DFT results

orthorhombic Ba2AuTeSe5 (Cmc21) was studied in r²SCAN+rVV10, where its Te 5p PDOS per atom integrated over occupied states equals 3.2, its Se 4p PDOS per atom integrated over occupied states equals 4.8 and its occupied Se 4p band center relative to the Fermi level equals -2.37 eV.

Within r²SCAN shifted to the HSE06 gap, monoclinic K3NaV2O7 (C2/m) is found to have a photon energy at which the direct absorption coefficient reaches 1 μm⁻¹ of 5.15 eV, a calculated energy difference ΔE (absorption onset minus band gap) of 0.10 eV, a photon energy at which the direct absorption coefficient reaches 10 μm⁻¹ of 5.26 eV, a direct absorption coefficient at 589 nm of 0.00 per μm and an ideal solar cell efficiency for a 0.5 μm thick absorber with direct absorption only of 0.0 %.

Within r2SCAN meta-GGA, tetragonal LaNi3Ga4 (P4/mmm) is found to have a C11 of 174 GPa, a C12 of 54.9 GPa, a C13 of 95.8 GPa, a C33 of 166 GPa, a C44 of 47.8 GPa and a C66 of 14.0 GPa.

Within r2SCAN meta-GGA, tetragonal Cs4Hg3F10 (I4/mmm) is found to have an energy separation between the two highest valence bands of 0.00 eV.